- α-quartz GeO2 (P3121), Co migration by the interstitial mechanism, path: the lowest for long-range travel along one line, charge +2: HSE06 hybrid DFT (remark: a rival form or path lies close; the supercell may bias an open shell's anisotropy; not checked against measurements) slope of the migration barrier with tensile biaxial strain in the (001) plane -9 meV/%, slope of the migration barrier with tensile strain under uniaxial stress along [100] (minimum over orientations) -21 meV/%, slope of the migration barrier with tensile strain under uniaxial stress along [100] (maximum over orientations) 29 meV/%
- theta-alumina, Co diffusing interstitially, path: the lowest for long-range travel along one line, charge 0: r2SCAN meta-GGA (remark: a rival form or path lies close; the supercell may bias an open shell's anisotropy; not checked against measurements) slope of the migration barrier with tensile biaxial strain in the (001) plane -15 meV/%, slope of the migration barrier with tensile strain under uniaxial stress along [100] 4 meV/%